Computed values

amorphous Ga2O3, Ga atom (bonded to 5 O; 3.59 Å from the defect) at an O vacancy (charge 0; the missing O was bonded to 2 Ga; nearest metals Ga at 1.4 Å, Ga at 1.6 Å, Ga at 2.7 Å, Ga at 3.6 Å and Ga at 3.6 Å); r2SCAN (remark: not checked against measurements; a learned potential made the glass; with the core hole its sign may differ); initial-state ΔBE(Ga 1s) vs. the Ga mean in the defect-free film: -0.55 eV; initial-state Ga 1s core-level shift (CLS) from the same atom's binding energy in the pristine structure: -0.07 eV
amorphous In-Ga oxide (In:Ga = 1:5), Ga atom (bonded to 4 O; 3.77 Å from the defect) at interstitial H (charge -1; as H on metal; nearest metals In at 1.8 Å, Ga at 2.5 Å, Ga at 2.7 Å, Ga at 2.9 Å and Ga at 3.0 Å); r2SCAN (remark: not checked against measurements; a learned potential made the glass; usually not the lowest form at this charge; without the cell's charged background, about 0.2 eV higher per unit of positive charge; with the core hole its sign may differ); initial-state ΔBE(Ga 1s) vs. the Ga mean in the defect-free film: 0.07 eV; initial-state Ga 1s core-level shift (CLS) from the same atom's binding energy in the pristine structure: -0.02 eV
a-GaZnO (Ga:Zn = 5:1), Ga atom (bonded to 4 O; 3.84 Å from the defect) at interstitial H (charge -1; as H on metal; nearest metals Ga at 1.6 Å, Ga at 2.3 Å, Ga at 2.8 Å, Ga at 2.9 Å and Zn at 3.0 Å); r2SCAN (remark: not checked against measurements; a learned potential made the glass; usually not the lowest form at this charge; without the cell's charged background, about 0.2 eV higher per unit of positive charge; with the core hole its sign may differ); initial-state ΔBE(Ga 1s) vs. the Ga mean in the defect-free film: 0.25 eV; initial-state Ga 1s core-level shift (CLS) from the same atom's binding energy in the pristine structure: -0.01 eV
a-GaZnO (Ga:Zn = 2:1), Ga atom (bonded to 4 O; 3.57 Å from the defect) at interstitial H (charge +1; as a hydroxyl; nearest metals Ga at 2.4 Å, Ga at 2.6 Å, Zn at 2.6 Å, Ga at 2.6 Å and Zn at 3.2 Å); r2SCAN (remark: not checked against measurements; a learned potential made the glass; without the cell's charged background, about 0.2 eV higher per unit of positive charge; with the core hole its sign may differ); initial-state ΔBE(Ga 1s) vs. the Ga mean in the defect-free film: 0.20 eV; initial-state Ga 1s core-level shift (CLS) from the same atom's binding energy in the pristine structure: 0.26 eV
a-InGaZnO (In:Ga:Zn = 2:3:1), Ga atom (with a share of the trapped electrons; neighbours O at 1.88, 1.90 and 1.91 Å; nearest metal Ga at 2.38 Å; 2.33 Å from the defect) at interstitial H (charge -1; as a hydroxyl; nearest metals Ga at 2.1 Å, Ga at 2.3 Å, In at 2.4 Å, Zn at 2.7 Å and Zn at 3.2 Å); r2SCAN (remark: not checked against measurements; a learned potential made the glass; the structure isn't a minimum in HSE06; metals trap two of the electrons, and in HSE06 such forms are almost never as stable as charge +1; without the cell's charged background, about 0.2 eV higher per unit of positive charge; with the core hole its sign may differ); initial-state ΔBE(Ga 1s) vs. the Ga mean in the defect-free film: -0.31 eV; initial-state Ga 1s core-level shift (CLS) from the same atom's binding energy in the pristine structure: 0.08 eV
a-InGaZnO (In:Ga:Zn = 1:4:1), Ga atom (bonded to 5 O; to 4 O without the defect; 3.34 Å from the defect) at an O vacancy (charge 0; the missing O was bonded to 1 In and 2 Ga; nearest metals In at 1.2 Å, Ga at 1.6 Å, Ga at 3.2 Å, Ga at 3.3 Å and Ga at 3.4 Å); r2SCAN (remark: not checked against measurements; a learned potential made the glass; includes a lasting rearrangement of the glass; with the core hole its sign may differ); initial-state ΔBE(Ga 1s) vs. the Ga mean in the defect-free film: 0.72 eV; initial-state Ga 1s core-level shift (CLS) from the same atom's binding energy in the pristine structure: 0.78 eV
a-InGaO (In:Ga = 1:2), Ga atom (bonded to 5 O; to 4 O without the defect; 3.98 Å from the defect) at an O vacancy (charge 0; the missing O was bonded to 3 Ga; nearest metals Ga at 1.4 Å, Ga at 1.6 Å, Ga at 2.3 Å, In at 3.2 Å and In at 3.7 Å); r2SCAN (remark: not checked against measurements; a learned potential made the glass; includes a lasting rearrangement of the glass; with the core hole its sign may differ); initial-state ΔBE(Ga 1s) vs. the Ga mean in the defect-free film: 0.36 eV; initial-state Ga 1s core-level shift (CLS) from the same atom's binding energy in the pristine structure: -0.15 eV
a-GaZnO (Ga:Zn = 1:1), Ga atom (with a share of the trapped electrons; neighbours O at 1.88, 1.90 and 1.91 Å; nearest metal Ga at 2.41 Å; 4.21 Å from the defect) at interstitial H (charge -1; as a hydroxyl; nearest metals Zn at 2.2 Å, Zn at 2.5 Å, Ga at 2.7 Å, Ga at 2.8 Å and Ga at 3.0 Å); r2SCAN (remark: not checked against measurements; a learned potential made the glass; metals trap two of the electrons; without the cell's charged background, about 0.2 eV higher per unit of positive charge; with the core hole its sign may differ); initial-state ΔBE(Ga 1s) vs. the Ga mean in the defect-free film: -0.36 eV; initial-state Ga 1s core-level shift (CLS) from the same atom's binding energy in the pristine structure: -0.15 eV
a-InGaZnO (In:Ga:Zn = 1:2:1), Ga atom (bonded to 5 O; 3.42 Å from the defect) at interstitial H (charge +1; as a hydroxyl; nearest metals Ga at 2.3 Å, In at 2.6 Å, Ga at 2.8 Å, Ga at 2.8 Å and Ga at 2.9 Å); r2SCAN (remark: not checked against measurements; a learned potential made the glass; without the cell's charged background, about 0.2 eV higher per unit of positive charge; with the core hole its sign may differ); initial-state ΔBE(Ga 1s) vs. the Ga mean in the defect-free film: 0.20 eV; initial-state Ga 1s core-level shift (CLS) from the same atom's binding energy in the pristine structure: 0.03 eV
a-InGaZnO (In:Ga:Zn = 3:2:1), Ga atom (bonded to 5 O; to 6 O without the defect; 3.68 Å from the defect) at interstitial H (charge -1; as H on metal; nearest metals Ga at 1.7 Å, In at 2.1 Å, In at 2.1 Å, In at 2.9 Å and Ga at 3.2 Å); r2SCAN (remark: not checked against measurements; a learned potential made the glass; usually not the lowest form at this charge; without the cell's charged background, about 0.2 eV higher per unit of positive charge; with the core hole its sign may differ); initial-state ΔBE(Ga 1s) vs. the Ga mean in the defect-free film: 0.34 eV; initial-state Ga 1s core-level shift (CLS) from the same atom's binding energy in the pristine structure: 0.11 eV